At the ωB97M-V/C-PCM//B3LYP-D4 level, NH$_{3}$-assisted hydrolysis of the Si–N bond in the silicon nitride cluster model Si(NH$_{2}$)(OH)$_{2}$-NH$_{2}$ in aqueous solution (microsolvated by 3 extra waters, 1 mol/L etchant, associative route) (remark: this method missed its lab check; the change with temperature is unreliable; ωB97M-V's Si-N barriers are far below those from measured etch rates) shows a log10 of the Eyring rate per bond in s⁻¹ (80 °C, 1 mol/L of etchant) of 2.8.

According to ωB97M-V/C-PCM//B3LYP-D4, the aqueous cleavage of the Si-N bond of Si(NH2)2(OH)-NHSiH3 (a cluster model of silicon nitride) by acid hydrolysis with H3O⁺ (1 further explicit water, etchant at 1 mol/L, associative path) (remark: this method missed its lab check; the change with temperature is unreliable; probably overstates the barrier, as another protonated group would leave first; with so few waters the barrier may be far off; ωB97M-V's Si-N barriers are far below those from measured etch rates) has a log10 of the Eyring rate per bond in s⁻¹ (80 °C, 1 mol/L of etchant) of -2.7 and a log10 of the Eyring rate per bond in s⁻¹ (160 °C, 1 mol/L of etchant) of -0.2.

At the DLPNO-CCSD(T)/CBS//B3LYP-D4 plus ωB97M-V/SMD solvation level, the aqueous cleavage of the Si-H bond of SiH2(NH2)-H (a cluster model of hydrogen-rich nitride or polysilazane) by OH⁻ (3 further explicit waters, etchant at 1 mol/L, associative path) (remark: this method missed its lab check; the change with temperature is unreliable) shows a log10 of the Eyring rate per bond in s⁻¹ (80 °C, 1 mol/L of etchant) of 4.2.

At the LC-ωPBE-D3(BJ)/SMD//B3LYP-D4 level, the aqueous oxidation of the Si-Si bond of Si(SiH3)(OH)2-SiH3 (a cluster model of silicon) by HO2⁻ (1 further explicit water, etchant at 1 mol/L, multistep oxidation) (remark: this method missed its lab check; the change with temperature is unreliable; rough, as its top isn't a saddle; with so few waters the barrier may be far off) shows a log10 of the Eyring rate per bond in s⁻¹ (80 °C, 1 mol/L of etchant) of 6.7.